## V,N-codoped polar orthorhombic ZrO2 (Pca2₁) with V on 6.25% of cation sites and N on 3.12% of anion sites, zero external stress, one Zr30V2O62N2 SQS supercell, one domain, index 1 for the long axis and 3 for the polar axis, pointing along P relative to fluorite
PBEsol results
remark: not checked against measurements
elastic tensor component C44: 75 GPa
elastic tensor component C55: 69 GPa
elastic tensor component C66: 107 GPa

## Eu-doped polar orthorhombic HfO2 (Pca2₁) with Eu on 18.8% of cation sites and charge-compensating vacancies on 4.69% of O sites, σ = 0, single SQS configuration, Hf26Eu6O61
r²SCAN results
remark: the polar phase is strongly distorted; a more distorted form of the stress-free polar phase is lower
mean static dielectric constant at fixed strain: 30.1
static dielectric tensor component ε_11 at fixed strain, with 1 along the long axis a: 24.6
ε_22^S (static): 27.8
κ along the polar axis c (static, fixed strain): 37.9

## substrate-free ZrO2 film with a thickness of 6 cation layers, cut parallel to the (100) plane of the polar Pca21 crystal, polar along c, each face carrying 2 HF per 26 Å² surface cell
r2SCAN+rVV10 results
remark: not checked against measurements; the bare film is only metastable; sensitive to the arrangement of H
ionisation energy change ΔIE from the bare film (bulk band-edge reference, two-face average): -0.17 eV

## zircon-type hafnium orthosilicate, hydrogen interstitial neighboring lanthanum incorporated on the hafnium sublattice, most stable geometry for each charge state
DD-r2SCAN results
remark: not checked against measurements
relaxation volume ΔV_rel of the +2 charge state, Fermi energy at the valence band edge: 20.1 Å3
relaxation volume in charge state +2 with the Fermi level at the conduction band minimum: 27.9 Å3

## a-GaZnO (Ga:Zn = 1:5), O atom (bonded to 1 Ga and 2 Zn at 1.84 to 2.00 Å), defect-free quenched configuration #7
LAK on r2SCAN geometries results
remark: such values missed their lab check; a learned potential made the glass
¹⁷O quadrupolar coupling constant C_Q: 3.31 MHz

## boron nitride (#216), platinum incorporated on the boron sublattice
DD-RSH-CAM results
remark: spin-orbit coupling matters here, and is left out; less sure for a partly filled d or f shell; a charge may not be stable
(3+/2+) charge transition level above the VBM: 0.05 eV
(3+/2+) charge transition level below the CBM: 6.49 eV

## Ga-site Cu with added H close to the a-HfO2/a-InGaZnO4 interface, 3.1 Å deep in a-InGaZnO4, measured from interface 1
HISS results
remark: one site in one model; not checked against measurements
(+1/0) charge transition level above the VBM of amorphous InGaZnO4: 1.13 eV

## platinum dialuminide (#225), zirconium incorporated on the platinum sublattice
RPBE on r2SCAN geometries results
remark: not checked against measurements
Zr impurity formation energy, referenced to bulk Zr and bulk Pt: 4.21 eV

## Ir(111) (clean surface), C atom (in C5H7CuO2; bonded to O and 2 C; one of 2 alike) of the adsorbed product of the step Cu(acac)2 → Cu(acac)* + acac*, surface coverage 0.98 nm⁻²
PBEsol ΔSCF on r2SCAN+rVV10 geometries results
remark: not checked against measurements; the product may have lower forms; a charge-transfer final state, so the main line may lie higher
C 1s BE shift from C with 4 bonded H neighbors in CH4 vapor (WF of the adsorbate-free surface added): 0.81 eV

## a 4-atom Ir cluster on bare monoclinic WO3(001), lowest form found, unreacted with the surface
HSE06+D3(BJ)//r2SCAN+rVV10 results
remark: the same calculation in r2SCAN+rVV10 missed its lab check; the program warned about an electronic state
binding energy per atom relative to free atoms (positive = bound): 4.28 eV
energy to split into supported clusters of 2 and 2 atoms: 3.73 eV

## aqueous cleavage of the Si-O bond of SiF-O at a corner of the prism Si6O9, on the edge between its two triangles, whose other corners bear H (a cluster model of SiO2) by HF2⁻, 3 additional explicit water molecules, 1 M etchant, associative mechanism
ωB97M-V/SMD//B3LYP-D4 results
remark: this method missed its lab check
electronic energy of the third intermediate (an adduct) with respect to the isolated reactants: -72.9 kJ mol⁻¹
TS4 electronic energy relative to infinitely separated reactants (Si-O bond scission): -64.7 kJ mol⁻¹
electronic energy change from the isolated reactants to the product complex: -102.3 kJ mol⁻¹

## hydroxylated (0001) surface of α-Al2O3 at a bridging OH coverage of 15.3 nm⁻², band of the symmetric Al-C stretch of CH3 bonded to Al (3 modes per cell) at the reacting site after the step O-SiMe3* + Al2Me6 → O-Al2Me5* + SiMe4 (earlier: SiMe3(NMe2) binds at O-H and loses NMe2 as HNMe2), cell area 1.4 nm²
r2SCAN+rVV10 results
remark: the product may have lower forms
average length of the bonds undergoing the stretching vibration: 1.983 Å
longitudinal Cartesian force constant between the bonded atoms: 10.7 eV/Å²

## monoclinic gallia, tin incorporated on the gallium sublattice neighboring calcium incorporated on the gallium sublattice, charge 0, on the Ga site with 6 O at 1.94 to 2.07 Å, atom: O with 2 Ga at 1.87 to 2.07 Å, 1 Sn at 2.07 Å and 1 Ca at 2.30 Å, 2.1 Å from the defect
HSE06 ΔSCF on r2SCAN geometries results
remark: such values missed their lab check
O 1s XPS chemical shift vs. the equivalent site in the defect-free crystal: 0.02 eV
O 1s core-level shift with respect to the site-averaged pristine bulk value: 0.12 eV

## hydrogenated amorphous Si network (H12Si108) in which 10% of the atoms are H, reaction Si-Si + HBr → Si-Br + H-Si of one molecule with one Si-Si bond, at one reaction site screened for a low transition-state energy, with a 2.33 Å bond, first shell of attacked Si: 4 Si, of leaving Si: 4 Si at 89°, 111° and 134° from that bond
r2SCAN+rVV10 results
remark: this method missed its lab check on reaction energies; a learned potential made the glass; other bonds change too; some cells of the glass have a lower form; the attacked bond doesn't fully break
ΔG_rxn (25 °C, each gas at 1 bar): 0.10 eV
ΔG_rxn (400 °C, each gas at 1 bar): 0.65 eV
ΔG_rxn (900 °C, each gas at 1 bar): 1.35 eV

## hafnium dioxide (#29), magnesium incorporated on the hafnium sublattice, charge -1, spin 1/2, about C1 symmetry, nucleus: Hf with 7 O at 2.02 to 2.26 Å, 2.26 Å from the atom with the most spin
HSE06 results
remark: this charge is never the stable one; the electron may be partly the host's own
net spin within the atom's Voronoi cell: -0.011 electrons
N_p↑ − N_p↓ in the atom's PAW sphere: -0.001 electrons
integrated d spin density inside the atomic PAW sphere: -0.011 electrons

## SiH3CH3(a) → SiH2CH3(a) + H(a) on Si-terminated NbSi2(10-12) predosed to a coverage of 16.9 Nb atoms/nm², surface cell area 1.53 nm²
harmonic transition-state theory on optB88-vdW//rev-vdW-DF2 results
remark: the same calculation in rev-vdW-DF2 missed its lab check on clean surfaces' barriers; the surface itself rearranges; the layer rearranges into a lower form than its reference; an adsorbed state may be short-lived; the layer is metastable; no saddle, as the path falls straight to the products; may be too fast, as any rise to the separated fragments isn't counted
lg(k_rev/s⁻¹) at 300 °C, site-normalised, unit coverages: 4.4

## Si3≡Si• center with its central Si replaced by B near the interface between Si2N2O and Si(001), located in Si, interface 2 at a distance of 1.0 Å
HISS results
remark: one site in one model; shallow levels aren't counted
most stable defect charge state with the Fermi energy at the top of the silicon valence band: 0.00 e
equilibrium charge state at E_F = E_C in Si: -1 e

## zirconium orthosilicate (#141), nitrogen incorporated on the oxygen sublattice, total magnetic moment 0 μB for q = +5 and 1 μB for q = +4, metastable configuration at q = +4
HSE06 results
remark: it has rearranged away from the named sites; the same atoms are lower as another defect; an unsure charge correction
(5+/4+) charge transition level above the VBM: 2.18 eV
(5+/4+) charge transition level below the CBM: 4.28 eV

## interstitial F at the Σ5 (310)[001] symmetric tilt grain boundary in θ-CuAl2, 1.1 solute atoms per nm²
LAK + Landauer transport results
remark: the same calculation in r2SCAN missed its lab check on pure metals' clean boundaries; may include another fault beside the boundary; may not be converged
solute-induced increase in specific grain boundary resistance: 0.125 fΩ m²
ASR (area-specific resistance): 0.649 fΩ m²
mean reflection coefficient for electrons: 37.1 %
Landauer conductance per unit area: 0.5720 ×10¹⁵ S/m²

## a-InGaZnO (In:Ga:Zn = 1:2:1), Zn atom (bonded to 4 O at 1.90 to 2.17 Å), defect-free quenched configuration #7
LAK on r2SCAN geometries results
remark: such values missed their lab check; a learned potential made the glass
⁶⁷Zn quadrupole coupling C_Q (eQV_zz/h): 28.5 MHz

## a-GaZnO (Ga:Zn = 2:1), O atom (bonded to 2 Ga and 1 Zn at 1.84 to 2.02 Å), defect-free quenched configuration #6
LAK on r2SCAN geometries results
remark: such values missed their lab check; a learned potential made the glass
¹⁷O quadrupolar coupling constant C_Q: 4.63 MHz

## shorted capacitor of polar (Pca21) Hf0.5Zr0.5O2 (001) on Ti-ended TiN(111) and under Au(111), 8 cation planes thick, ordered alloy, rock-salt TiN and fcc Au strained to fit the film, abrupt single-domain model, polarization counted from cubic fluorite, polarized toward the top interface, at the interface that the polarization points toward
r2SCAN+rVV10 results
remark: not checked against measurements; an electrode reconstructed; the film reconstructed here
2D density of Hf(film)···Au(electrode) close contacts: 11.4 per nm²
shortest contact distance between film Hf and electrode Au atoms: 2.83 Å
mean separation of film Hf and electrode Au atoms in contact across the interface: 3.20 Å
2D density of Zr(film)···Au(electrode) close contacts: 11.4 per nm²
shortest contact distance between film Zr and electrode Au atoms: 2.84 Å
mean separation of film Zr and electrode Au atoms in contact across the interface: 3.17 Å

## the reactant complex of the gas-phase protolysis TiBr4 + CH3C(O)OH → Ti(CH3C(O)O)Br3 + HBr, singlet
ωB97X-D3(BJ) results
entropy minus the summed entropies of the isolated reactants, all at 1 bar and 298 K: -145.0 J/(mol K)
Hirshfeld fragment charge (first reactant): -0.20 e

## porous organosilicate glass (SiCOH) with two methyl groups to three Si (modelled as Si27C18O45H54), reaction Si-CH3 + CH3OH → Si-OCH3 + CH4 of one molecule with one Si-CH3 bond, at one 1.84 Å bond picked for a low transition state, with the attacked Si bonded to 3 O and 1 C, and the leaving C to 3 H and 1 Si at angles of 111°, 111° and 112° to the bond
r2SCAN+rVV10 results
remark: this method missed its lab check on reaction energies; the glass is a bond-switching model
reaction Gibbs energy including by-product desorption to the gas phase at 25 °C and 1 bar of each gas: -1.20 eV
reaction Gibbs energy including by-product desorption to the gas phase at 400 °C and 1 bar of each gas: -1.11 eV
reaction Gibbs energy including by-product desorption to the gas phase at 900 °C and 1 bar of each gas: -0.97 eV

## wurtzite GaN (P63mc), Si on N's site, neutral, 1 unpaired electron, 1e20 defects/cm³
PBEsol (partly with r2SCAN force constants) + T-matrix and Boltzmann transport results
remark: the same calculation in r2SCAN missed its lab check; leaves out scattering by the defect's spin or reorientation; the change in the bonds probably reaches beyond the atoms calculated; from a small supercell, whose images affect the defect strongly
defect contribution to the mean phonon scattering rate at 1 THz: 0.85 ns⁻¹
defect contribution to the mean phonon scattering rate at 1.5 THz: 5.3 ns⁻¹
defect contribution to the mean phonon scattering rate at 2 THz: 23 ns⁻¹
defect contribution to the mean phonon scattering rate at 3 THz: 150 ns⁻¹
defect contribution to the mean phonon scattering rate at 4 THz: 140 ns⁻¹
defect contribution to the mean phonon scattering rate at 6 THz: 81 ns⁻¹

## Nb4N3 (#139), gold incorporated on the niobium sublattice, most stable of the symmetry-inequivalent sites
r²SCAN results
remark: not checked against measurements
Au impurity formation energy, referenced to bulk Au and bulk Nb: 3.62 eV

## (101)-oriented alpha-cristobalite SiO2 with 4.9 Q3 Si-OH surface sites per nm², band of the rock of CH3 bonded to Si (the highest in wavenumber of 3 such; 3 modes per cell) at the reacting site before the step O-SiMe3* + MoO2Cl2 → O-MoO2Cl* + SiMe3Cl (earlier: SiMe3(NMe2) binds at O-H and loses NMe2 as HNMe2), cell area 1.6 nm²
r2SCAN+rVV10 results
remark: not checked against measurements
IR intensity per cell with the field normal to the surface: 25 km/mol

## zinc-blende ZnS (F-43m), Na on Zn's site next to Na on Zn's site, in its lowest form at each charge
r²SCAN results
remark: the pair may not be bound; not checked against measurements
relaxation volume ΔV_rel of the -2 charge state, Fermi energy at the valence band edge: 23.8 Å3
relaxation volume in charge state -2 with the Fermi level at the conduction band minimum: 5.1 Å3
min. slope of formation energy vs. (001) biaxial tensile strain across orientational variants of the defect, q = -2, E_F = VBM: -103 meV/%
maximum dE_f/dε over defect orientations for biaxial tensile strain in the (001) plane, q = -2, E_F at the VBM: -76 meV/%
minimum ∂E_form/∂ε over orientations, uniaxial tension along [110] with lateral relaxation, charge state -2, Fermi level at E_v: -53 meV/%
max. dE_f/dε over orientations (uniaxial stress ∥ [110], tensile ε > 0, q = -2, E_F = E_VBM): -27 meV/%

## a-InGaZnO (In:Ga:Zn = 2:1:3), Zn atom (bonded to 4 O; 3.52 Å from the defect) at interstitial H (charge -1; as H on metal; nearest metals Zn at 1.6 Å, In at 1.9 Å, In at 3.1 Å, In at 3.3 Å and Zn at 3.5 Å)
HSE06 on r2SCAN geometries results
remark: such values missed their lab check; a learned potential made the glass; usually not the lowest form at this charge
⁶⁷Zn quadrupole coupling C_Q (eQV_zz/h): 21.3 MHz

## amorphous Al2O3 on amorphous In3GaZn2O8, O atom (bonded to 1 Zn at 1.98 Å and 3 In at 2.11 to 2.34 Å; 4.7 Å from the defect's centre; 2.4 Å into the amorphous In3GaZn2O8 from the interface) at an O vacancy (charge 0; 5.2 Å into the amorphous In3GaZn2O8 from the interface) in a stack
r2SCAN ΔSCF on HSE06 geometries results
remark: atoms' shifts narrowly missed their lab check; one small model of the interface
ΔBE(O 1s) vs. the interior mean of defect-free amorphous In3GaZn2O8: 0.13 eV

## Si2Cl6 on IrSi(011) (axes b < a < c), Si termination, precovered with 5.1 F per nm², surface cell area 1.57 nm²
r2SCAN+rVV10//rev-vdW-DF2 results
remark: the same calculation in rev-vdW-DF2 missed its lab check on clean surfaces
adsorption energy E_ads (negative = bound): -0.68 eV
E_ads − E_ads(clean surface), positive if weaker: -0.02 eV

## zinc blende ZnO with Li on 8.33% of the cation sites and compensating vacancies on 4.17% of the O sites, stress-free, one quasi-random Zn44Li4O46 cell
r²SCAN results
remark: the same calculation in HSE06 missed its lab check
calculated bandgap energy (counting any defect levels): 1.19 eV